Computed values

formula & symmetry & case & functional & remark & ΔE$_{f}$ [eV] \\
\hline
GeSi5 & Imm2 & neutral Ge interstitial, 30-atom cell, Ge-rich & PET-OMat-S (machine-learned potential) & - & 3.69 \\
SnSiO$_{4}$ & No. 65 & neutral Si-on-Sn antisite defect, vs. pure elements, 24 atoms/cell & DFT (PBEsol) & - & -2.67 \\
HfMoCN & No. 143 & neutral Mo-site vacancy (3-fold site), vs. pure elements, 36 atoms/cell & DFT (PBEsol) & - & 3.96 \\
rocksalt TaC & - & neutral interstitial C, 32-atom supercell, C-rich conditions & SevenNet-0 (machine-learned potential) & - & 3.94 \\
RhNiAl$_{2}$ & No. 123 & neutral Ni-on-Rh antisite defect, vs. pure elements, 32 atoms/cell & r2SCAN meta-GGA & doubtful: it includes the strain energy of another functional's geometry & 1.01 \\
AgCu$_{3}$Ni$_{2}$Sn$_{2}$ & No. 6 & neutral Sn-site vacancy (site 2 of 2), vs. pure elements, 32 atoms/cell & PET-OMat-S (machine-learned potential) & - & 1.01 \\
MgHgSe$_{2}$ & No. 8 & neutral Hg-site vacancy, 36-atom supercell under +2% (10$\bar{1}$0) biaxial strain ({211} of the parent cubic lattice), pure-element chemical potentials & r2SCAN meta-GGA & doubtful: it includes the strain energy of another functional's geometry & 2.32 \\
RuPdSi$_{4}$ & No. 166 & neutral Ru-site vacancy, vs. pure elements, 24 atoms/cell & DFT (PBE) & - & 1.64 \\
hexagonal GeO$_{2}$ & - & neutral O-site vacancy, 27-atom supercell, O-rich conditions & SevenNet-0 (machine-learned potential) & - & 3.60 \\
NbWS$_{3}$Te & No. 156 & neutral W-site vacancy, vs. pure elements, 24 atoms/cell & MACE-MPA-0 (machine-learned potential) & doubtful: it includes the strain energy of another functional's geometry & 3.85 \\
ZnGeN2 & R3m & neutral N vacancy (next to 1 Ge and 3 Zn), 28-atom cell, from the pure elements & DFT-LDA & doubtful: it includes the strain energy of another functional's geometry & 2.01 \\
MgAg2Cd & Fm-3m & neutral Cd-on-Ag antisite, 32-atom cell, from the pure elements & r2SCAN meta-GGA & - & 0.18 \\
Fe$_{2}$CoNiB$_{2}$ & No. 42 & neutral C interstitial defect, vs. pure elements, 36 atoms/cell & MACE-MPA-0 (machine-learned potential) & - & 2.58 \\
Sr$_{2}$TiRuO$_{6}$ & No. 123 & neutral O-site vacancy (next to 2 Ru), vs. pure elements, 30 atoms/cell & BLYP & doubtful: it includes the strain energy of another functional's geometry & 3.91 \\
MgCdS$_{2}$ & No. 156 & neutral Cd-on-Mg antisite defect, vs. pure elements, 36 atoms/cell & DFT-LDA & doubtful: it includes the strain energy of another functional's geometry & 1.51 \\
Ag2Cu3Se4 & P-43m & neutral Ag vacancy (site 2 of 2), 36-atom cell, from the pure elements & DFT (PBEsol) & - & -0.09 \\